Simulation summary

Task: estimate the r2SCAN result for the (100) surface of tetragonal BeAg2SnTe4 (space group I-42m) (t_film = 6.1 Å).
Answer: surface energy per unit area 0.44 J/m2

Task: estimate the r²SCAN+D3(BJ)-ATM result for the (100) surface of tetragonal actinium oxybromide (space group P4/nmm) (t_film = 10.7 Å).
Answer: surface energy per unit area 0.83 J/m2

Task: estimate the vdW-DF-C09 result for the (100) surface of TaMo10 (space group C2/m) (5.6 Å film) (remark: doubtful: it includes the strain energy of another functional's geometry).
Answer: surface energy per unit area 3.93 J/m2

Task: estimate the r²SCAN+rVV10 result for the (001) surface of monoclinic C2S (space group C2/c) (t_film = 14.9 Å) (remark: doubtful: it includes the strain energy of another functional's geometry).
Answer: surface energy per unit area 0.93 J/m2

Task: estimate the WC result for the (100) surface of tetragonal CoPt3 (space group I4/mmm) (t_film = 3.8 Å) (remark: doubtful: it includes the strain energy of another functional's geometry).
Answer: surface energy per unit area 2.59 J/m2

Task: estimate the r2SCAN result for the (111) surface of cubic Sc6Al2O (space group Fm-3m) (t_film = 20.2 Å).
Answer: surface energy per unit area 1.42 J/m2

Task: estimate the GAM result for the (11-20) surface of Ni2AgAl3 (space group P3m1) (6.9 Å film) (remark: doubtful: it includes the strain energy of another functional's geometry).
Answer: surface energy per unit area 1.85 J/m2

Q: What does PBEsol give for the (110) surface of tetragonal Zr4NiZn3 (space group P4/mmm) (t_film = 4.6 Å)?
A: The surface energy per unit area is 1.81 J/m2.

Q: What does HSE06 give for the (010) surface of orthorhombic AuGaSe2 (space group Pna21) (t_film = 12.8 Å)?
A: The surface energy per unit area is 0.12 J/m2.

Q: What does SG4 give for the (100) surface of monoclinic AuAg5Zn6 (space group C2/m) (t_film = 20.3 Å) (remark: doubtful: it includes the strain energy of another functional's geometry)?
A: The surface energy per unit area is 1.06 J/m2.

Q: What does PET-OMat-S (machine-learned potential) give for the (010) surface of orthorhombic GaAlS3 (space group Pnma) (t_film = 3.6 Å)?
A: The surface energy per unit area is 0.22 J/m2.

Task: estimate the r2SCAN result for the (100) surface of Gd2S3-type scandia (t_film = 11.2 Å).
Answer: surface energy per unit area 0.80 J/m2

Q: What does EAM (force field) give for the (100) surface of tetragonal AuAl8 (space group I4/mmm) (t_film = 8.5 Å)?
A: The surface energy per unit area is 0.99 J/m2.

Q: What does MACE-MPA-0+D3(BJ) (machine-learned potential) give for the (010) surface of monoclinic Sr2PbSnO6 (space group P21/c) (t_film = 8.8 Å)?
A: The surface energy per unit area is 1.22 J/m2.

Q: What does PBEsol give for the (111) surface of cubic rubidium hexaiodopalladate (space group Fm-3m) (t_film = 19.1 Å)?
A: The surface energy per unit area is 0.09 J/m2.

Q: What does r2SCAN give for the (010) surface of orthorhombic Ru2Co2NiAl5 (space group Amm2) (t_film = 6.1 Å)?
A: The surface energy per unit area is 2.35 J/m2.

Q: What does WC give for the (10-10) surface of hexagonal CsMo3S3 (space group P63/m) (t_film = 8.0 Å) (remark: doubtful: it includes the strain energy of another functional's geometry)?
A: The surface energy per unit area is 0.15 J/m2.

Q: What does BLYP give for the (110) surface of Pt3Ag5 (space group P4/mmm) (7.9 Å film) (remark: doubtful: it includes the strain energy of another functional's geometry)?
A: The surface energy per unit area is 0.81 J/m2.

Q: What does r²SCAN+SOC give for the (100) surface of monoclinic La4GaSb (space group C2/c) (t_film = 12.3 Å)?
A: The surface energy per unit area is 1.02 J/m2.

Task: estimate the r²SCAN+D3(BJ) result for the (110) surface of C54 titanium disilicide (space group Fddd) (t_film = 4.1 Å).
Answer: surface energy per unit area 2.41 J/m2

Task: estimate the PET-OMat-S (machine-learned potential) result for the (10-10) surface of Ag2Cr2TiSe6 (space group P-31m) (10.8 Å film).
Answer: surface energy per unit area 0.40 J/m2

Q: What does r²SCAN+D3(BJ)-ATM give for the (0001) surface of hexagonal Mg4Zn3 (space group P63/m) (t_film = 4.6 Å)?
A: The surface energy per unit area is 0.86 J/m2.

Q: What does MACE-MPA-0 (machine-learned potential) give for the (100) surface of monoclinic Ag2Cu7 (space group C2/m) (t_film = 15.6 Å)?
A: The surface energy per unit area is 1.16 J/m2.

Q: What does LDA give for the (110) surface of cubic ScRhCuAl (space group F-43m) (t_film = 13.1 Å) (remark: doubtful: it includes the strain energy of another functional's geometry)?
A: The surface energy per unit area is 1.64 J/m2.

Task: estimate the N12 result for the (010) surface of monoclinic LiSbS (space group P21/m) (t_film = 10.9 Å) (remark: doubtful: the cells may differ in a second way, such as a distortion that only some of them made, so their differences needn't come from the stated change).
Answer: surface energy per unit area 0.43 J/m2

Task: estimate the optB86b-vdW result for the (10-10) surface of ScAl5N6 (space group P31m) (14.3 Å film) (remark: doubtful: it includes the strain energy of another functional's geometry).
Answer: surface energy per unit area 2.49 J/m2

Task: estimate the r2SCAN result for the (11-20) surface of trigonal ScPbIO6 (space group P312) (t_film = 8.1 Å).
Answer: surface energy per unit area 1.07 J/m2

Q: What does PET-OMat-S (machine-learned potential) give for the (100) surface of monoclinic Co5Pd2 (space group C2/m) (t_film = 8.4 Å)?
A: The surface energy per unit area is 1.99 J/m2.

Task: estimate the N12 result for the (11-20) surface of Zr2WVC4 (space group R3m) (6.3 Å film) (remark: doubtful: it includes the strain energy of another functional's geometry).
Answer: surface energy per unit area 2.90 J/m2

Task: estimate the PBEsol result for the (10-10) surface of trigonal Au3Bi5Sb (space group P31m) (t_film = 17.6 Å).
Answer: surface energy per unit area 0.54 J/m2

Q: What does HISS give for the (010) surface of orthorhombic YbPtGe (space group Pnma) (t_film = 4.4 Å) (remark: doubtful: it includes the strain energy of another functional's geometry)?
A: The surface energy per unit area is 1.02 J/m2.

Task: estimate the r²SCAN+rVV10 result for the (11-20) surface of rhombohedral RuNi2Cu (space group R3m) (t_film = 7.7 Å).
Answer: surface energy per unit area 2.59 J/m2